Pb2AsTaO6 in Amm2 was studied in GGA-PBEsol, where its calculated band-gap energy equals 0.69 eV.
Al$_{3}$GaCdZnO$_{8}$ in R3m, No. 160 was studied in r²SCAN, where its electron band mass equals 0.32 m_0.
RbGeI3 in Pm-3m was studied in r²SCAN+D3(BJ), where its ΔH$_{f}$ equals -1.07 eV per atom.
Within GGA-PBEsol, a two-dimensional (2D) nanosheet of CrCoCl$_{6}$ (lattice parameters set to TiCrCl$_{6}$ values) is found to have a calculated band-gap energy of 0.99 eV.